crystal	symmetry	case	functional	remark	result	experiment
MgPd8	I4/mmm	(100) surface, 8.2 Å film	LDA	-	density of states within about 0.2 eV of the Fermi level 1.544 states/eV per atom	-
Sn3GeSSe7	Cm	2D sheet, thickness of 2 layers	HISS	doubtful	electron affinity 5.33 eV	-
P4N3Cl11	R3	Si_{N}, substituted fraction x = 1/6	PBEsol+D3	doubtful: it includes the strain energy of another functional's geometry	substitution energy 3.30 eV	-
Y6Zn5Al	Cmmm	(010) surface, film 22.5 angstroms in thickness	HSE06	-	work function 3.54 eV	-
CuBiO2	C2/m	(010) surface, film 9.0 angstroms in thickness	AM05	-	electron affinity 3.23 eV	-
sulphur (S)	C2/c	-	rev-vdW-DF2	doubtful	Poisson's ratio (Hill average) 0.229	S (amorphous, glassy): Poisson's ratio = 0.379 (273 K)
B20 PtAl	-	Co_{Pt}, substituted fraction x = 1/32	HSE06	doubtful	density of states within about 0.4 eV of the Fermi level 0.186 states/eV per atom	-
Pb2SeTe	Pmn21	(010) surface, film 12.6 angstroms in thickness	HSEsol	doubtful: the cell's symmetry or starting geometry may have kept it from a lower structure	electron affinity 3.74 eV	-
RbKBrI	P4/mmm	V_{I} (q = 0), 32-atom supercell	PBEsol	-	calculated widest gap near the Fermi level 3.255 eV; calculated gap between filled and empty levels 0.153 eV	-
La2Cu3Si	P63/mmc	-	PET-MAD-S 1.6 (machine-learned potential)	-	elastic constant C44 39.61 GPa; Poisson's ratio (Hill average) 0.314; longitudinal speed of sound in a polycrystal 3.960 km/s; transverse speed of sound in a polycrystal 2.061 km/s; elastic Debye temperature 261.3 K	-
TaRuFeAl	F-43m	(110) surface, film 4.2 angstroms in thickness	PBEsol+DMFT	-	largest lasting moment of a d shell in the paramagnet 1.043 μB; largest instantaneous moment of a d shell 2.011 μB; mass enhancement of the quasiparticles 1.984	-
HfZrTa4	F-43m	neutral Ta vacancy, 24-atom cell	r2SCAN	-	mean outward shift of the defect site's first shell of neighbours -0.364 Å; largest shift of a host atom 0.451 Å	-